Relaxed structures from a DFT study of these cases:
- MoCl5 adsorbed on a full inhibitor layer of pentanenitrile (bound by BuCN → C5H8N* + ½ H2; 2.8 per nm²) on bare TiN(100)
- MoCl5 adsorbed on a full inhibitor layer of pentanenitrile (bound by BuCN → C5H8N* + ½ H2; 2.8 per nm²), less one molecule per cell, on bare TiN(100)
- the reaction MoCl5 → MoCl4* + Cl* at a full inhibitor layer of pentanenitrile (bound by BuCN → C5H8N* + ½ H2; 2.8 per nm²), less one molecule per cell, on bare TiN(100)

They can include metastable forms and reference structures, such as a clean host or a free molecule. Learned potentials proposed many of the starting structures, and made any amorphous part.

A slab (C25Cl5H40MoN85Ti80, net moment 2.7 μB), relaxed in r2SCAN+rVV10 with the first 80 atoms held:
236
Lattice="13.3585 0 0 0 13.3585 0 0 0 27.5" pbc="T T F"
N 0 0 6
N 6.679 0 6
Ti 4.676 0.668 6
Ti 11.355 0.668 6
N 2.672 1.336 6
N 9.351 1.336 6
Ti 0.668 2.004 6
Ti 7.347 2.004 6
N 5.343 2.672 6
N 12.023 2.672 6
Ti 3.34 3.34 6
Ti 10.019 3.34 6
N 1.336 4.008 6
N 8.015 4.008 6
Ti 6.011 4.676 6
Ti 12.691 4.676 6
N 4.008 5.343 6
N 10.687 5.343 6
Ti 2.004 6.011 6
Ti 8.683 6.011 6
N 0 6.679 6
N 6.679 6.679 6
Ti 4.676 7.347 6
Ti 11.355 7.347 6
N 2.672 8.015 6
N 9.351 8.015 6
Ti 0.668 8.683 6
Ti 7.347 8.683 6
N 5.343 9.351 6
N 12.023 9.351 6
Ti 3.34 10.019 6
Ti 10.019 10.019 6
N 1.336 10.687 6
N 8.015 10.687 6
Ti 6.011 11.355 6
Ti 12.691 11.355 6
N 4.008 12.023 6
N 10.687 12.023 6
Ti 2.004 12.691 6
Ti 8.683 12.691 6
Ti 0 0 8.112
Ti 6.679 0 8.112
N 4.676 0.668 8.112
N 11.355 0.668 8.112
Ti 2.672 1.336 8.112
Ti 9.351 1.336 8.112
N 0.668 2.004 8.112
N 7.347 2.004 8.112
Ti 5.343 2.672 8.112
Ti 12.023 2.672 8.112
N 3.34 3.34 8.112
N 10.019 3.34 8.112
Ti 1.336 4.008 8.112
Ti 8.015 4.008 8.112
N 6.011 4.676 8.112
N 12.691 4.676 8.112
Ti 4.008 5.343 8.112
Ti 10.687 5.343 8.112
N 2.004 6.011 8.112
N 8.683 6.011 8.112
Ti 0 6.679 8.112
Ti 6.679 6.679 8.112
N 4.676 7.347 8.112
N 11.355 7.347 8.112
Ti 2.672 8.015 8.112
Ti 9.351 8.015 8.112
N 0.668 8.683 8.112
N 7.347 8.683 8.112
Ti 5.343 9.351 8.112
Ti 12.023 9.351 8.112
N 3.34 10.019 8.112
N 10.019 10.019 8.112
Ti 1.336 10.687 8.112
Ti 8.015 10.687 8.112
N 6.011 11.355 8.112
N 12.691 11.355 8.112
Ti 4.008 12.023 8.112
Ti 10.687 12.023 8.112
N 2.004 12.691 8.112
N 8.683 12.691 8.112
Ti 11.358 0.642 10.226
Ti 4.669 0.671 10.248
N 9.355 1.329 10.245
Ti 0.68 1.994 10.232
Ti 7.348 1.99 10.219
N 5.342 2.667 10.245
N 12.023 2.665 10.235
Ti 3.329 3.326 10.238
Ti 10.009 3.321 10.219
N 1.337 4.002 10.246
N 8.014 4.007 10.234
Ti 6.003 4.654 10.217
Ti 12.708 4.67 10.223
N 4.007 5.345 10.243
N 10.691 5.343 10.236
Ti 1.998 5.996 10.232
Ti 8.683 6.019 10.221
N 0.004 6.683 10.232
N 6.679 6.681 10.237
Ti 4.684 7.37 10.224
Ti 11.367 7.364 10.223
N 2.671 8.018 10.247
N 9.351 8.022 10.241
Ti 0.663 8.705 10.224
Ti 7.34 8.711 10.217
Ti 3.344 10.042 10.242
Ti 10.025 10.035 10.236
Ti 6.009 11.355 10.243
Ti 12.695 11.356 10.247
Ti 1.993 12.691 10.248
Ti 8.678 12.69 10.238
N 2.673 1.33 10.262
N 5.339 9.359 10.254
N 12.021 9.357 10.26
N 1.338 10.689 10.258
N 8.016 10.69 10.251
N 4.004 12.031 10.276
N 10.685 12.02 10.263
N 0.001 13.355 10.265
N 6.675 13.356 10.254
Ti 12.013 2.679 12.226
Ti 8.021 4.024 12.228
Ti 4.01 5.345 12.235
Ti 10.689 5.346 12.226
Ti 0.003 6.667 12.238
Ti 6.683 6.678 12.232
Ti 2.68 8.006 12.25
Ti 9.355 8.006 12.245
N 4.663 0.683 12.314
N 11.36 0.682 12.273
N 0.649 2.006 12.29
N 7.377 2.029 12.286
N 3.354 3.362 12.334
N 10.019 3.353 12.348
N 6.021 4.685 12.334
N 12.674 4.674 12.348
N 0.68 8.652 12.282
N 7.361 8.655 12.283
N 3.338 10.012 12.343
N 10.017 10.007 12.344
N 6.012 11.368 12.318
N 12.685 11.361 12.316
N 1.992 12.69 12.333
N 8.661 12.685 12.304
Ti 2.678 1.358 12.365
Ti 9.355 1.369 12.375
Ti 5.354 2.691 12.355
Ti 1.319 4.019 12.358
N 2.01 6.011 12.368
N 8.685 6.012 12.379
N 4.675 7.334 12.361
N 11.352 7.332 12.36
Ti 5.32 9.334 12.376
Ti 11.996 9.32 12.39
Ti 1.336 10.672 12.399
Ti 8.012 10.672 12.39
Ti 4.004 12.04 12.408
Ti 10.678 12 12.391
Ti 6.7 13.343 12.368
Ti 13.356 0.005 12.489
H 0.464 6.564 14.405
N 6.683 0.239 14.484
N 5.548 9.335 14.511
N 12.219 9.35 14.526
N 10.439 12.222 14.519
N 2.63 1.709 14.614
C 6.163 1.281 14.679
C 9.67 1.294 14.708
H 11.605 2.239 14.671
C 5.655 2.564 14.721
H 7.408 3.838 14.719
H 5.062 5.091 14.689
H 2.077 8.264 14.737
H 8.833 8.426 14.745
C 13.292 9.813 14.71
C 6.591 9.856 14.695
C 1.236 10.265 14.712
C 7.872 10.367 14.709
C 10.075 13.327 14.704
Cl 13.307 0.097 14.758
C 1.942 2.678 14.771
C 1.106 3.749 14.771
H 7.291 6.282 14.801
H 0.075 3.401 14.868
H 3.256 9.577 14.895
Cl 3.958 12.134 14.852
H 4.599 2.651 14.984
H 11.949 4.928 14.981
H 8.666 1.401 15.116
H 10.25 3.314 15.066
H 9.909 9.796 15.057
H 1.355 11.262 15.141
H 7.928 11.383 15.105
C 10.666 2.317 15.246
C 2.266 9.252 15.207
H 2.394 5.396 15.319
C 8.916 9.403 15.268
C 6.517 3.652 15.352
C 0.363 6.113 15.409
C 5.74 4.951 15.545
H 11.623 6.582 15.53
C 1.403 5.01 15.578
C 12.277 5.718 15.663
C 6.638 6.167 15.681
H 6.062 7.085 15.8
H 0.63 6.934 16.08
H 6.92 3.328 16.319
Mo 3.675 0.789 16.353
H 5.095 4.845 16.421
H 7.307 6.071 16.541
H 1.453 4.744 16.64
C 11.011 2.16 16.727
H 12.146 5.348 16.683
H 3.188 7.103 16.738
C 2.273 9.077 16.724
H 9.653 7.164 16.79
C 8.771 9.142 16.766
H 11.393 1.148 16.894
H 4.329 8.442 16.884
H 11.836 2.839 16.971
H 7.754 8.795 16.982
H 10.809 8.472 17.054
H 1.28 8.768 17.069
C 3.339 8.092 17.182
H 2.456 10.061 17.168
C 9.793 8.136 17.273
H 8.887 10.096 17.289
Cl 1.971 13.084 17.435
H 9.001 1.746 17.457
Cl 3.445 2.848 17.482
H 9.444 3.457 17.48
Cl 5.487 0.11 17.639
C 9.823 2.442 17.637
H 3.333 7.972 18.266
H 9.708 7.986 18.35
H 10.103 2.351 18.686

A slab (C25Cl5H40MoN85Ti80, net moment 2.6 μB), relaxed in r2SCAN+rVV10 with the first 80 atoms held:
236
Lattice="13.3585 0 0 0 13.3585 0 0 0 27.5" pbc="T T F"
N 0 0 6
N 6.679 0 6
Ti 4.676 0.668 6
Ti 11.355 0.668 6
N 2.672 1.336 6
N 9.351 1.336 6
Ti 0.668 2.004 6
Ti 7.347 2.004 6
N 5.343 2.672 6
N 12.023 2.672 6
Ti 3.34 3.34 6
Ti 10.019 3.34 6
N 1.336 4.008 6
N 8.015 4.008 6
Ti 6.011 4.676 6
Ti 12.691 4.676 6
N 4.008 5.343 6
N 10.687 5.343 6
Ti 2.004 6.011 6
Ti 8.683 6.011 6
N 0 6.679 6
N 6.679 6.679 6
Ti 4.676 7.347 6
Ti 11.355 7.347 6
N 2.672 8.015 6
N 9.351 8.015 6
Ti 0.668 8.683 6
Ti 7.347 8.683 6
N 5.343 9.351 6
N 12.023 9.351 6
Ti 3.34 10.019 6
Ti 10.019 10.019 6
N 1.336 10.687 6
N 8.015 10.687 6
Ti 6.011 11.355 6
Ti 12.691 11.355 6
N 4.008 12.023 6
N 10.687 12.023 6
Ti 2.004 12.691 6
Ti 8.683 12.691 6
Ti 0 0 8.112
Ti 6.679 0 8.112
N 4.676 0.668 8.112
N 11.355 0.668 8.112
Ti 2.672 1.336 8.112
Ti 9.351 1.336 8.112
N 0.668 2.004 8.112
N 7.347 2.004 8.112
Ti 5.343 2.672 8.112
Ti 12.023 2.672 8.112
N 3.34 3.34 8.112
N 10.019 3.34 8.112
Ti 1.336 4.008 8.112
Ti 8.015 4.008 8.112
N 6.011 4.676 8.112
N 12.691 4.676 8.112
Ti 4.008 5.343 8.112
Ti 10.687 5.343 8.112
N 2.004 6.011 8.112
N 8.683 6.011 8.112
Ti 0 6.679 8.112
Ti 6.679 6.679 8.112
N 4.676 7.347 8.112
N 11.355 7.347 8.112
Ti 2.672 8.015 8.112
Ti 9.351 8.015 8.112
N 0.668 8.683 8.112
N 7.347 8.683 8.112
Ti 5.343 9.351 8.112
Ti 12.023 9.351 8.112
N 3.34 10.019 8.112
N 10.019 10.019 8.112
Ti 1.336 10.687 8.112
Ti 8.015 10.687 8.112
N 6.011 11.355 8.112
N 12.691 11.355 8.112
Ti 4.008 12.023 8.112
Ti 10.687 12.023 8.112
N 2.004 12.691 8.112
N 8.683 12.691 8.112
Ti 11.355 0.641 10.234
Ti 4.672 0.674 10.247
N 9.354 1.328 10.249
Ti 0.681 1.999 10.233
Ti 7.346 1.989 10.226
N 5.344 2.667 10.246
N 12.022 2.662 10.236
Ti 3.333 3.326 10.232
Ti 10.007 3.318 10.222
N 1.337 4.004 10.234
N 8.014 4.005 10.234
Ti 6.005 4.652 10.215
Ti 12.704 4.668 10.216
N 4.008 5.347 10.24
N 10.688 5.342 10.235
Ti 1.999 5.999 10.228
Ti 8.681 6.017 10.222
N 0.002 6.683 10.226
N 6.679 6.682 10.237
Ti 4.686 7.373 10.226
Ti 11.364 7.365 10.22
N 2.672 8.017 10.244
N 9.35 8.023 10.241
Ti 0.665 8.705 10.216
Ti 7.34 8.713 10.219
Ti 3.344 10.039 10.24
Ti 10.023 10.04 10.235
Ti 12.694 11.349 10.249
Ti 2 12.687 10.25
Ti 8.677 12.692 10.246
N 2.673 1.331 10.258
N 5.34 9.362 10.255
N 12.019 9.355 10.257
N 1.337 10.688 10.26
N 8.014 10.693 10.253
Ti 6.006 11.358 10.251
N 4.004 12.031 10.279
N 10.687 12.021 10.266
N 0.003 13.354 10.27
N 6.675 13.355 10.263
Ti 12.014 2.673 12.228
Ti 8.021 4.023 12.232
Ti 4.011 5.346 12.23
Ti 10.688 5.345 12.224
Ti -0.001 6.67 12.229
Ti 6.681 6.68 12.233
Ti 9.354 8.004 12.242
N 4.661 0.685 12.315
N 11.373 0.68 12.295
N 0.648 2.01 12.296
N 7.376 2.026 12.293
N 3.357 3.369 12.325
Ti 1.314 4.035 12.336
N 6.018 4.687 12.329
N 12.671 4.676 12.333
Ti 2.684 7.999 12.254
N 0.675 8.646 12.263
N 7.361 8.658 12.287
N 3.337 10.011 12.331
N 10.017 10.007 12.346
N 6.006 11.372 12.326
N 12.69 11.35 12.331
N 1.994 12.689 12.326
N 8.662 12.686 12.318
Ti 2.687 1.377 12.356
Ti 9.357 1.36 12.383
Ti 5.352 2.696 12.38
N 10.02 3.351 12.351
N 2.008 6.015 12.363
N 8.685 6.012 12.377
N 4.676 7.336 12.365
N 11.349 7.328 12.351
Ti 5.324 9.341 12.376
Ti 11.989 9.323 12.386
Ti 1.326 10.646 12.405
Ti 8.02 10.678 12.391
Ti 3.973 12.039 12.424
Ti 10.695 12.002 12.396
Ti 6.683 13.342 12.387
Ti 0.027 13.356 12.409
H 0.326 6.637 14.395
N 6.62 0.222 14.527
N 12.208 9.28 14.522
N 5.558 9.379 14.511
N 10.51 12.222 14.527
N 2.555 1.779 14.572
H 7.441 3.874 14.584
H 2.093 8.078 14.611
C 6.162 1.294 14.701
C 9.668 1.27 14.71
H 11.607 2.211 14.746
C 5.674 2.591 14.698
C 1.921 2.784 14.719
C 1.09 3.853 14.703
H 5.106 5.128 14.723
H 7.367 6.284 14.745
C 13.307 9.673 14.708
C 6.605 9.892 14.699
C 1.263 10.086 14.7
C 7.89 10.391 14.713
C 10.108 13.315 14.708
H 0.067 3.475 14.792
H 8.834 8.444 14.786
H 3.282 9.397 14.763
H 11.887 4.904 14.926
Cl 3.778 12.144 14.863
Cl 0.122 13.345 14.858
H 8.657 1.351 15.106
H 4.677 2.627 15.136
H 10.236 3.298 15.053
C 2.309 9.05 15.106
H 9.924 9.81 15.055
H 7.953 11.412 15.093
H 1.399 11.044 15.2
C 10.639 2.303 15.273
C 6.591 3.67 15.268
H 2.305 5.536 15.275
C 8.93 9.43 15.285
C 0.248 6.155 15.387
C 5.832 4.966 15.533
C 1.338 5.098 15.535
H 11.493 6.531 15.514
C 12.181 5.691 15.627
C 6.744 6.175 15.647
H 6.184 7.098 15.79
H 0.472 6.975 16.072
H 7.068 3.341 16.199
Mo 2.294 0.372 16.261
H 5.239 4.845 16.444
H 7.445 6.068 16.479
H 3.389 6.864 16.499
H 1.393 4.805 16.591
H 12.066 5.289 16.637
C 2.411 8.811 16.613
H 4.484 8.239 16.66
C 10.908 2.173 16.772
C 8.798 9.214 16.791
H 9.68 7.236 16.881
H 11.305 1.174 16.976
H 11.709 2.864 17.047
C 3.521 7.838 16.978
H 1.446 8.482 17.012
H 7.784 8.874 17.027
H 10.84 8.553 17.077
H 2.606 9.778 17.078
Cl 4.25 0.994 17.339
C 9.827 8.227 17.322
H 8.92 10.184 17.284
H 8.871 1.733 17.415
H 9.287 3.453 17.433
Cl 1.066 1.992 17.466
C 9.674 2.446 17.619
Cl 1.624 12.044 17.703
H 3.561 7.672 18.056
H 9.756 8.12 18.406
H 9.909 2.374 18.681

A slab (C25H40N85Ti80), relaxed in r2SCAN+rVV10 with the first 80 atoms held:
230
Lattice="13.3585 0 0 0 13.3585 0 0 0 27.5" pbc="T T F"
N 0 0 6
N 6.679 0 6
Ti 4.676 0.668 6
Ti 11.355 0.668 6
N 2.672 1.336 6
N 9.351 1.336 6
Ti 0.668 2.004 6
Ti 7.347 2.004 6
N 5.343 2.672 6
N 12.023 2.672 6
Ti 3.34 3.34 6
Ti 10.019 3.34 6
N 1.336 4.008 6
N 8.015 4.008 6
Ti 6.011 4.676 6
Ti 12.691 4.676 6
N 4.008 5.343 6
N 10.687 5.343 6
Ti 2.004 6.011 6
Ti 8.683 6.011 6
N 0 6.679 6
N 6.679 6.679 6
Ti 4.676 7.347 6
Ti 11.355 7.347 6
N 2.672 8.015 6
N 9.351 8.015 6
Ti 0.668 8.683 6
Ti 7.347 8.683 6
N 5.343 9.351 6
N 12.023 9.351 6
Ti 3.34 10.019 6
Ti 10.019 10.019 6
N 1.336 10.687 6
N 8.015 10.687 6
Ti 6.011 11.355 6
Ti 12.691 11.355 6
N 4.008 12.023 6
N 10.687 12.023 6
Ti 2.004 12.691 6
Ti 8.683 12.691 6
Ti 0 0 8.112
Ti 6.679 0 8.112
N 4.676 0.668 8.112
N 11.355 0.668 8.112
Ti 2.672 1.336 8.112
Ti 9.351 1.336 8.112
N 0.668 2.004 8.112
N 7.347 2.004 8.112
Ti 5.343 2.672 8.112
Ti 12.023 2.672 8.112
N 3.34 3.34 8.112
N 10.019 3.34 8.112
Ti 1.336 4.008 8.112
Ti 8.015 4.008 8.112
N 6.011 4.676 8.112
N 12.691 4.676 8.112
Ti 4.008 5.343 8.112
Ti 10.687 5.343 8.112
N 2.004 6.011 8.112
N 8.683 6.011 8.112
Ti 0 6.679 8.112
Ti 6.679 6.679 8.112
N 4.676 7.347 8.112
N 11.355 7.347 8.112
Ti 2.672 8.015 8.112
Ti 9.351 8.015 8.112
N 0.668 8.683 8.112
N 7.347 8.683 8.112
Ti 5.343 9.351 8.112
Ti 12.023 9.351 8.112
N 3.34 10.019 8.112
N 10.019 10.019 8.112
Ti 1.336 10.687 8.112
Ti 8.015 10.687 8.112
N 6.011 11.355 8.112
N 12.691 11.355 8.112
Ti 4.008 12.023 8.112
Ti 10.687 12.023 8.112
N 2.004 12.691 8.112
N 8.683 12.691 8.112
N 13.355 -0.001 10.241
Ti 4.676 0.696 10.238
Ti 11.33 0.651 10.218
N 9.348 1.33 10.248
Ti 0.693 2.027 10.221
Ti 7.352 1.985 10.233
N 5.344 2.67 10.249
N 12.022 2.666 10.23
Ti 3.327 3.322 10.24
Ti 10.006 3.324 10.221
N 1.338 4.009 10.245
N 8.011 4.005 10.236
Ti 6 4.647 10.223
Ti 12.704 4.672 10.22
N 4.007 5.343 10.244
N 10.689 5.347 10.237
Ti 1.997 5.988 10.232
Ti 8.68 6.019 10.222
N 0.004 6.684 10.237
N 6.679 6.679 10.237
Ti 4.691 7.369 10.226
Ti 11.367 7.37 10.226
N 2.671 8.01 10.242
N 9.351 8.023 10.243
Ti 0.667 8.707 10.225
Ti 7.341 8.707 10.222
Ti 3.338 10.02 10.229
Ti 10.019 10.041 10.244
N 1.339 10.691 10.247
Ti 12.687 11.326 10.235
Ti 6.028 11.35 10.238
N 4.013 12.028 10.248
Ti 2.003 12.686 10.234
Ti 8.678 12.692 10.25
N 2.672 1.328 10.26
N 5.341 9.359 10.253
N 12.019 9.351 10.258
N 8.02 10.691 10.252
N 10.686 12.021 10.261
N 6.676 13.355 10.263
Ti 0.002 0.003 12.22
Ti 12.009 2.682 12.215
Ti 8.019 4.018 12.23
Ti 4.009 5.346 12.233
Ti 10.687 5.351 12.222
Ti 0.003 6.672 12.238
Ti 6.681 6.68 12.232
Ti 2.682 8.015 12.236
Ti 9.358 8.01 12.243
Ti 4.003 12.025 12.239
N 4.654 0.664 12.325
N 11.379 0.683 12.293
N 0.634 1.994 12.303
N 7.368 2.021 12.317
N 3.35 3.356 12.343
N 6.017 4.684 12.34
N 0.687 8.657 12.303
N 7.357 8.658 12.3
N 3.34 10.019 12.346
N 6.003 11.37 12.318
N 12.693 11.372 12.327
N 8.669 12.688 12.341
Ti 2.676 1.327 12.374
Ti 9.36 1.351 12.371
Ti 5.339 2.681 12.373
N 10.02 3.354 12.351
Ti 1.316 4.015 12.371
N 12.673 4.677 12.355
N 2.011 6.014 12.367
N 8.684 6.012 12.385
N 4.676 7.335 12.375
N 11.354 7.333 12.368
Ti 5.324 9.339 12.37
Ti 12.009 9.328 12.376
N 10.021 10.01 12.354
Ti 1.338 10.691 12.379
Ti 8.017 10.682 12.382
Ti 10.694 12.006 12.376
N 1.998 12.687 12.367
Ti 6.682 13.347 12.377
H 0.732 6.537 14.493
N 5.528 9.462 14.546
N 6.517 0.188 14.569
N 2.472 1.543 14.58
N 12.255 9.353 14.559
N 10.641 12.269 14.564
C 6.081 1.272 14.736
C 9.703 1.284 14.732
H 11.637 2.222 14.692
C 1.888 2.555 14.748
C 1.159 3.734 14.741
H 7.343 3.86 14.656
H 5.027 5.095 14.689
C 6.596 9.938 14.714
C 13.288 9.897 14.73
C 7.895 10.403 14.724
C 1.193 10.461 14.738
C 10.181 13.343 14.729
C 5.594 2.566 14.754
H 7.257 6.288 14.802
H 8.813 8.447 14.75
H 2.261 8.588 14.813
H 0.101 3.493 14.862
H 10.293 3.324 15.007
H 9.921 9.791 15.046
H 8.693 1.362 15.132
H 4.566 2.604 15.115
H 12.107 5.071 15.109
H 3.266 9.996 15.065
H 7.99 11.425 15.092
H 1.209 11.487 15.111
C 10.686 2.33 15.246
C 6.487 3.663 15.328
C 8.922 9.419 15.271
C 2.293 9.574 15.312
H 2.589 5.234 15.366
C 5.709 4.958 15.539
C 0.625 6.104 15.5
C 1.573 4.91 15.621
C 6.594 6.186 15.674
H 11.929 6.728 15.69
C 12.519 5.816 15.795
H 6.011 7.103 15.765
H 0.974 6.893 16.171
H 6.947 3.365 16.279
H 5.07 4.852 16.421
H 7.253 6.111 16.544
C 11.005 2.253 16.74
H 1.601 4.61 16.678
H 12.388 5.442 16.814
H 9.682 7.177 16.751
H 3.223 7.419 16.823
C 8.799 9.155 16.77
C 2.212 9.341 16.819
H 11.38 1.251 16.972
H 11.818 2.952 16.964
H 10.836 8.479 17.035
H 7.782 8.815 17
H 4.294 8.798 17.05
H 1.222 8.948 17.078
C 9.822 8.138 17.256
C 3.309 8.4 17.303
H 8.934 10.106 17.298
H 2.298 10.307 17.327
H 8.985 1.868 17.441
H 9.424 3.58 17.399
C 9.8 2.575 17.613
H 9.743 7.965 18.33
H 3.265 8.248 18.383
H 10.055 2.533 18.673

A slab (C20Cl5H32MoN84Ti80, net moment 1 μB), relaxed in r2SCAN+rVV10 with the first 80 atoms held:
222
Lattice="13.3585 0 0 0 13.3585 0 0 0 25" pbc="T T F"
N 0 0 6
N 6.679 0 6
Ti 4.676 0.668 6
Ti 11.355 0.668 6
N 2.672 1.336 6
N 9.351 1.336 6
Ti 0.668 2.004 6
Ti 7.347 2.004 6
N 5.343 2.672 6
N 12.023 2.672 6
Ti 3.34 3.34 6
Ti 10.019 3.34 6
N 1.336 4.008 6
N 8.015 4.008 6
Ti 6.011 4.676 6
Ti 12.691 4.676 6
N 4.008 5.343 6
N 10.687 5.343 6
Ti 2.004 6.011 6
Ti 8.683 6.011 6
N 0 6.679 6
N 6.679 6.679 6
Ti 4.676 7.347 6
Ti 11.355 7.347 6
N 2.672 8.015 6
N 9.351 8.015 6
Ti 0.668 8.683 6
Ti 7.347 8.683 6
N 5.343 9.351 6
N 12.023 9.351 6
Ti 3.34 10.019 6
Ti 10.019 10.019 6
N 1.336 10.687 6
N 8.015 10.687 6
Ti 6.011 11.355 6
Ti 12.691 11.355 6
N 4.008 12.023 6
N 10.687 12.023 6
Ti 2.004 12.691 6
Ti 8.683 12.691 6
Ti 0 0 8.112
Ti 6.679 0 8.112
N 4.676 0.668 8.112
N 11.355 0.668 8.112
Ti 2.672 1.336 8.112
Ti 9.351 1.336 8.112
N 0.668 2.004 8.112
N 7.347 2.004 8.112
Ti 5.343 2.672 8.112
Ti 12.023 2.672 8.112
N 3.34 3.34 8.112
N 10.019 3.34 8.112
Ti 1.336 4.008 8.112
Ti 8.015 4.008 8.112
N 6.011 4.676 8.112
N 12.691 4.676 8.112
Ti 4.008 5.343 8.112
Ti 10.687 5.343 8.112
N 2.004 6.011 8.112
N 8.683 6.011 8.112
Ti 0 6.679 8.112
Ti 6.679 6.679 8.112
N 4.676 7.347 8.112
N 11.355 7.347 8.112
Ti 2.672 8.015 8.112
Ti 9.351 8.015 8.112
N 0.668 8.683 8.112
N 7.347 8.683 8.112
Ti 5.343 9.351 8.112
Ti 12.023 9.351 8.112
N 3.34 10.019 8.112
N 10.019 10.019 8.112
Ti 1.336 10.687 8.112
Ti 8.015 10.687 8.112
N 6.011 11.355 8.112
N 12.691 11.355 8.112
Ti 4.008 12.023 8.112
Ti 10.687 12.023 8.112
N 2.004 12.691 8.112
N 8.683 12.691 8.112
Ti 4.68 0.691 10.218
Ti 0.659 2.013 10.245
Ti 7.344 1.987 10.222
N 5.343 2.673 10.238
Ti 3.327 3.323 10.219
Ti 10.023 3.311 10.21
N 1.34 4.005 10.245
N 8.016 4.005 10.232
Ti 5.997 4.652 10.213
Ti 12.702 4.652 10.216
N 4.008 5.345 10.233
N 10.69 5.344 10.238
Ti 2.003 5.998 10.223
Ti 8.682 6.016 10.228
N 0.003 6.679 10.24
N 6.681 6.679 10.232
Ti 4.691 7.37 10.219
Ti 11.367 7.367 10.224
N 2.67 8.011 10.235
N 9.352 8.02 10.241
Ti 0.665 8.714 10.214
Ti 7.342 8.706 10.215
N 5.34 9.357 10.245
Ti 3.337 10.016 10.223
Ti 10.023 10.032 10.238
Ti 6.031 11.344 10.228
N 4.006 12.027 10.245
Ti 1.981 12.696 10.232
Ti 8.682 12.69 10.243
N 13.352 0.004 10.281
N 2.667 1.331 10.256
N 9.352 1.325 10.27
N 12.019 2.664 10.272
N 12.022 9.357 10.256
N 1.337 10.693 10.25
N 8.023 10.69 10.252
Ti 12.69 11.355 10.255
N 10.688 12.029 10.284
N 6.676 13.35 10.26
Ti 11.356 0.67 10.376
Ti 8.01 4.035 12.224
Ti 4.015 5.354 12.222
Ti 10.681 5.366 12.225
Ti 0.011 6.674 12.235
Ti 6.683 6.678 12.227
Ti 2.684 8.012 12.233
Ti 9.357 8 12.247
Ti 4.004 12.016 12.229
N 4.654 0.665 12.284
N 0.661 2.024 12.308
N 7.326 2.023 12.263
N 3.368 3.366 12.288
N 9.99 3.362 12.284
N 6.015 4.687 12.332
N 12.704 4.709 12.305
N 2.012 6.02 12.35
N 0.693 8.654 12.28
N 7.352 8.654 12.279
N 3.343 10.016 12.336
N 10.02 9.997 12.326
N 6.001 11.359 12.313
N 12.7 11.358 12.325
N 2.025 12.682 12.346
N 8.658 12.678 12.344
Ti 0.048 0.009 12.423
N 11.348 0.673 12.419
Ti 2.717 1.333 12.369
Ti 9.308 1.35 12.424
Ti 5.356 2.695 12.366
Ti 11.997 2.726 12.421
Ti 1.346 4.024 12.371
N 8.682 6.011 12.385
N 4.676 7.334 12.364
N 11.357 7.331 12.365
Ti 5.316 9.335 12.363
Ti 12.02 9.305 12.372
Ti 1.353 10.671 12.384
Ti 7.997 10.666 12.381
Ti 10.671 11.978 12.423
Ti 6.648 13.326 12.381
N 6.316 0.132 14.521
N 2.741 1.601 14.513
N 12.319 9.255 14.529
N 5.509 9.41 14.519
Mo 11.268 0.848 14.61
H 7.407 3.882 14.59
H 8.625 8.222 14.641
C 6.014 1.257 14.71
C 5.646 2.591 14.723
C 2.241 2.654 14.698
C 1.564 3.854 14.714
H 5.09 5.106 14.733
H 0.255 6.037 14.725
H 2.466 8.511 14.75
C 0.01 9.761 14.714
C 6.592 9.846 14.703
C 1.272 10.327 14.722
C 7.906 10.255 14.711
Cl 0.194 0.119 14.827
Cl 8.994 1.519 14.799
Cl 11.726 3.23 14.796
H 2.869 5.595 14.801
H 7.307 6.304 14.792
H 9.896 9.443 14.828
Cl 10.644 11.893 14.833
H 0.531 3.649 14.999
H 4.631 2.693 15.1
C 8.891 9.17 15.148
H 3.35 9.976 15.076
H 1.259 11.339 15.125
H 8.064 11.239 15.153
C 6.575 3.663 15.284
C 2.403 9.48 15.284
C 2.084 5.113 15.396
C 5.801 4.947 15.553
C 0.919 6.084 15.607
C 6.686 6.171 15.691
H 1.284 7.107 15.663
H 6.104 7.081 15.84
H 7.079 3.335 16.2
H 2.534 4.889 16.371
H 5.191 4.816 16.453
H 7.387 6.068 16.524
H 9.764 6.898 16.468
C 8.923 8.894 16.649
H 10.957 8.178 16.692
H 3.441 7.355 16.76
C 2.299 9.201 16.782
H 13.112 4.736 16.861
C 0.1 5.771 16.852
H 12.583 6.417 16.92
Cl 11.282 0.882 16.992
C 9.964 7.838 16.993
H 7.927 8.588 16.988
H 1.329 8.745 17.009
H 4.402 8.792 17.095
H 9.156 9.831 17.164
C 3.436 8.319 17.28
H 2.309 10.161 17.309
H 0.706 5.928 17.748
H 9.984 7.623 18.063
H 3.35 8.121 18.35
